{"formula": "gaseous Ni(allyl)2", "case": "name: bis(allyl)nickel", "xc": "B2GP-PLYP-D3(BJ)//ωB97X-D3(BJ)", "remark": "not checked against measurements; spin-contaminated", "ionization energy without geometry relaxation [eV]": 8.01}
{"formula": "Ru(10-11) with adsorbed RuO(OH)", "xc": "rev-vdW-DF2", "remark": "this method missed its lab check", "ΔEf (vs. Ru(s), H2O(g), H2(g)) [eV]": -0.55}
{"formula": "zinc-blende GaAs", "sg": "F-43m", "case": "Ga-site Cu, q = -2, n_def = 1 × 10²⁰ cm⁻³, no scattering by free carriers", "xc": "r2SCAN + T-matrix and Boltzmann transport", "remark": "this method missed its lab check on dopants that give free carriers; the change in the bonds probably reaches beyond the atoms calculated", "mean inverse phonon lifetime at 0.5 THz from the defect mass difference alone [ns⁻¹]": 8.7e-05, "mean inverse phonon lifetime at 1 THz from the defect mass difference alone [ns⁻¹]": 0.0017, "mean inverse phonon lifetime at 1.5 THz from the defect mass difference alone [ns⁻¹]": 0.013, "mean inverse phonon lifetime at 2 THz from the defect mass difference alone [ns⁻¹]": 0.11, "mean inverse phonon lifetime at 3 THz from the defect mass difference alone [ns⁻¹]": 0.37, "mean inverse phonon lifetime at 4 THz from the defect mass difference alone [ns⁻¹]": 0.059}
{"formula": "K atom inserted into amorphous Ta4N5", "case": "relaxed from the largest voids, site-averaged", "xc": "r2SCAN", "remark": "this method missed its lab check; a learned potential made the glass; single hops understate the barrier to diffusion", "minimum single-hop barrier [eV]": 3.72, "saddle-point energy of the lowest-barrier hop relative to bulk K [eV]": 4.67}
{"formula": "H-free a-SiO_xC_y with 9 at.% C (cell composition Si42C10O64)", "case": "one Cl2 molecule, at rest in the deepest energy well of a single cell, centered 3.19 Å from the closest atom of the undisturbed matrix, with a closest contact of 3.22 Å between Cl and O", "xc": "r2SCAN+rVV10", "remark": "the glass is a bond-switching model; for the intact gas, which may also react with the glass", "net molecular charge (Bader) [e]": 0.01, "molecular bond length [angstrom]": 1.984, "max. glass-atom displacement [angstrom]": 0.02, "strain energy of the glass network [eV]": 0.00}
{"formula": "methylated amorphous SiO2 (a model of SiOCH), with 2.8 Si-CH3 and 1.4 OH per nm², carrying the product of O-H* + Ru(PhEt)(Et-chd) → O-Ru(PhEt)(Et-chd·H)*", "case": "H2 adsorbed, 1.45 nm² surface unit cell", "xc": "transition-state theory on HSE06-D3(BJ)//r2SCAN+rVV10", "remark": "not checked against measurements; one patch of a glass that a learned potential made; the slab may have a lower form", "log10 of the first-order rate constant for molecular desorption in s⁻¹ at 150 °C": 11.9, "log10 of the first-order rate constant for molecular desorption in s⁻¹ at 250 °C": 11.9, "log10 of the first-order rate constant for molecular desorption in s⁻¹ at 350 °C": 11.8, "log10 of the first-order rate constant for molecular desorption in s⁻¹ at 450 °C": 11.8}
{"formula": "amorphous InGaZnO4 of low density (5.24 g/cm³)", "case": "Ga atom (bonded to 4 O; 2.91 Å from the defect) at an O vacancy (charge 0; the missing O was bonded to 2 In and 1 Ga; nearest metals In at 1.7 Å, In at 1.8 Å, Ga at 2.2 Å, Ga at 2.9 Å and In at 3.4 Å)", "xc": "HSE06 on r2SCAN geometries", "remark": "such values missed their lab check; a learned potential made the glass; the sign means little, as η is near 1", "⁷¹Ga quadrupole coupling constant (C_Q) [MHz]": 11.4}
{"formula": "4H-SiC", "case": "Co interstitial defect, ground-state configuration along the migration path", "xc": "r2SCAN", "remark": "the supercell may bias an open shell's anisotropy; not checked against measurements", "lowest eigenvalue of the elastic dipole tensor in charge state +1, with the Fermi level at the VBM (positive for lattice expansion) [eV]": 5.6, "P2 (principal elastic dipole components ordered P1 ≤ P2 ≤ P3, positive = expansive), q = +1, EF = E_VBM [eV]": 14.5, "largest principal value of the elastic dipole tensor in charge state +1 with the Fermi level at the VBM (positive for lattice expansion) [eV]": 14.5}
{"formula": "gaseous PbI3", "case": "name: lead triiodide", "xc": "ωB97X-D3(BJ)", "harmonic vibrational frequency of mode 1 of 6 (ascending order) [cm^-1]": 40, "harmonic vibrational frequency of mode 2 of 6 (ascending order) [cm^-1]": 41, "harmonic vibrational frequency of mode 3 of 6 (ascending order) [cm^-1]": 51, "harmonic vibrational frequency of mode 4 of 6 (ascending order) [cm^-1]": 161, "harmonic vibrational frequency of mode 5 of 6 (ascending order) [cm^-1]": 189, "harmonic vibrational frequency of mode 6 of 6 (ascending order) [cm^-1]": 190}
{"formula": "a-Ga-Zn-O (cation ratio Ga:Zn = 1:1)", "case": "O atom (bonded to 3 Ga; 3.41 Å from the defect) at interstitial H (charge +1; as a hydroxyl; nearest metals Zn at 2.3 Å, Zn at 2.4 Å, Zn at 2.5 Å, Zn at 2.8 Å and Zn at 3.2 Å)", "xc": "HSE06 on r2SCAN geometries", "remark": "such values missed their lab check; a learned potential made the glass", "C_Q (e²qQ/h) of ¹⁷O [MHz]": 4.17}
{"formula": "β-Si3N4", "sg": "P63/m", "case": "C on N's site, on the N site with 3 Si neighbours at a mean 1.73 Å, net spin 0 μB at charge +1 and 1 μB at charge 0", "xc": "HISS", "remark": "such values missed their lab check", "vertical transition energy for radiative electron capture, initial charge state +1 [eV]": 1.26, "vertical excitation energy from the defect level to the CBM, initial charge state 0 [eV]": 6.57, "vertical optical emission energy, defect to valence band, charge 0 before capture [eV]": 0.05, "optical ionization energy (vertical) for hole detrapping from charge +1 [eV]": 5.37}
{"formula": "BN", "sg": "F-43m", "case": "N-site O, charge 0, spin 1/2, about Td symmetry, nucleus: N with 4 B at 1.56 Å, 2.92 Å from the atom with the most spin, mean of 24 alike", "xc": "r2SCAN on HSE06 geometries", "remark": "this charge is never the stable one; may not be the lowest state of this charge; not fully relaxed; the cell is far too small for this state", "quadrupolar coupling constant CQ for nitrogen-14 [MHz]": 0.05, "spin-up minus spin-down electron count in the atom's Voronoi cell [electrons]": 0.002}
{"formula": "amorphous indium gallium zinc oxide with an atomic ratio of In:Ga:Zn = 5:1:6", "case": "O atom (of a hydroxyl; neighbours Zn at 2.09 Å (which has 4 O), In at 2.32 Å (6 O), In at 2.39 Å (5 O); H at 0.968 Å; 0.97 Å from the defect) at interstitial H (charge +1; as a hydroxyl; nearest metals Zn at 2.6 Å, In at 2.7 Å, In at 2.7 Å, In at 2.9 Å and Zn at 2.9 Å), 1 eV broadening applied, energy calibrant: measured ZnO peak", "xc": "r2SCAN with a full core hole", "remark": "not checked against measurements; a learned potential made the glass", "O K-edge absorption intensity at the top of peak 1 of 3 (as a cross section) [Mb]": 1.34, "O K-edge XANES peak height (absolute cross section, 2nd of 3 peaks) [Mb]": 0.79, "oxygen K-edge X-ray absorption cross section at peak 3 of 3 [Mb]": 0.74}
{"formula": "a-HfO2 with a surface OH coverage of 6.7 per nm²", "case": "reaction OH* + Hhfac → hfac* + H2O (Hhfac = hexafluoroacetylacetone (enol)), 1.19 nm² surface unit cell", "xc": "ωB97M-V//r2SCAN+rVV10", "remark": "r2SCAN+rVV10 missed its lab check on barriers; one patch of a glass that a learned potential made", "saddle-point energy relative to the isolated reactants [eV]": -1.45, "highest barrier measured from an on-path minimum [eV]": 0.11}
{"formula": "the reaction Si(CH3)3* → Si(CH3)2* + CH3* on Mo(110)", "xc": "harmonic transition-state theory on optB88-vdW//rev-vdW-DF2", "remark": "the same calculation in rev-vdW-DF2 missed its lab check on barriers", "log₁₀ of the forward rate constant kf (s⁻¹) at 200 °C": 7.3, "log₁₀ of the forward rate constant kf (s⁻¹) at 300 °C": 8.3, "log₁₀ of the forward rate constant kf (s⁻¹) at 400 °C": 8.9, "log10 of the reverse reaction rate per site in s⁻¹ at unit coverages and 300 °C": 4.7}
{"formula": "the Σ3 (55-1)/(117)[1-10] asymmetric tilt grain boundary in fcc Al", "xc": "r2SCAN", "remark": "this method missed its lab check", "grain boundary energy [J/m^2]": 0.411, "excess volume per unit area [angstrom]": 0.24}